r2SCAN run on orthorhombic Ni₆Zr₂HfMg₃ (space group #71) finished: enthalpy of formation = -0.31 eV atom⁻¹
PBEsol run on tetragonal tantalum digermanide (space group #129) finished: intrinsic resistivity at 300 K = 24.9 μΩ cm [experimental value: TaGe2 (P6222): resistivity 70.5 μΩ cm (298 K)]
LDA run on orthorhombic FeSeS (space group #31), +2.25% shear strain between [010] and [001] finished: calculated band gap = 0.41 eV
TM run on Bi2Te3-type indium sesquitelluride, +1.5% uniaxial strain along [11-20] finished: D(E) averaged from about 0.2 eV below to about 0.2 eV above EF = 0.260 states/eV per atom
r2SCAN-L run on trigonal Al₂Fe₇ (space group #164), +2.4% biaxial strain in the (0001) plane finished: magnetic moment per atom = 1.81 μB per atom
optB88-vdW run on rhombohedral barium metatitanate, +2.25% uniaxial strain along [11-20], other dimensions held finished: total energy per atom referenced to zero strain = 4.737 meV atom⁻¹, σ_uniaxial (tensile > 0) = 4.921 GPa
WC run on AgGaI4 (space group I-4) finished: average volume per atom = 38.4 Å^3/atom
r2SCAN run on trigonal Ga₂Cu₂ScY (space group #164), at 3 GPa finished: D(E) averaged from about 0.2 eV below to about 0.2 eV above EF = 0.378 states/eV per atom
BEEF-vdW run on monoclinic ordered Si₀.₅Ge₀.₁₂₅Sn₀.₃₇₅ (space group #3) finished: average volume per atom = 26.5 Å^3/atom
PBEsol run on rhombohedral PbZrCaSrO₆ (space group #146), +0.8% uniaxial strain along [1-100] (remark: without LO-TO splitting) finished: top zone-centre optical mode = 689 cm-1
r2SCAN run on hexagonal calcium monotelluride (space group #194) finished: crystal density = 3.478 g/cm^3, avg. NN distance rNN = 3.120 Å, mean interatomic distance between calcium and its 4 nearest neighbouring atoms = 3.131 Å [experimental value: CaTe (B1, Fm-3m): density 4.33 g/cm³]
PET-OMAD-S (machine-learned potential) run on cubic Ni₂Ti (space group #227), +0.8% uniaxial strain along [001] finished: total energy per atom referenced to zero strain = 0.402 meV atom⁻¹, σ_uniaxial (tensile > 0) = 1.373 GPa
PBEsol run on tetragonal ordered RuAl₀.₅Ga₀.₅ (space group #123) finished: longitudinal sound velocity vl (polycrystalline) = 6.314 km/s, isotropic aggregate VS = 3.433 km/s, Debye temperature derived from elastic moduli = 481.7 K
PBEsol run on orthorhombic Al₆FeMn₃ (space group #38) finished: D(E) averaged from about 0.4 eV below to about 0.4 eV above EF = 0.754 states/eV per atom, spin polarization ratio near the Fermi energy = -60.91 %, Voigt–Reuss–Hill shear modulus = 74.28 GPa, E_VRH = 191.7 GPa, highest zone-center phonon frequency of the computed cell = 394.7 cm-1, maximum atom-resolved spin moment = 1.606 Bohr magnetons
PBEsol run on B2 MgRh finished: crystal density = 7.206 g/cm^3, avg. NN distance rNN = 2.670 Å, unit-cell edge length a = 3.083 Å, mean distance between the magnesium site and the 8 closest atoms = 2.670 Å [experimental value: a = 3.099 Å (CsCl type, 298 K)]
r2SCAN run on rhombohedral Al₂In₃N₃Sb₂ (space group #160) finished: enthalpy of formation = -0.12 eV atom⁻¹
vdW-DF3-opt2 run on AgAlC4N4 (space group P-43m) finished: enthalpy of formation = 0.31 eV atom⁻¹
r2SCAN run on tetragonal Pt₂ZrMgSr (space group #119) finished: enthalpy of formation = -0.88 eV atom⁻¹
LDA run on monoclinic MnCaS₂O₈ (space group #12) finished: maximum atom-resolved spin moment = 4.821 Bohr magnetons
PBE0+SOC run on tetragonal TlMgRbF₄ (space group #107), +2.4% biaxial strain in the (001) plane finished: calculated smallest valence-to-conduction band gap at the same k-point = 5.962 eV
r2SCAN+rVV10 run on hexagonal Nb₂ZnB₆ (space group #191) finished: enthalpy of formation = -0.37 eV atom⁻¹
TASK run on orthorhombic SbN₂F₅ (space group #71) finished: average electron effective mass = 1.49 m₀
r2SCAN run on tetragonal Ca₃LaSrBa (space group #139) finished: enthalpy of formation = 0.08 eV atom⁻¹
HSE06 run on Ta3In3Al2 (space group P-62m) finished: enthalpy of formation = 0.08 eV atom⁻¹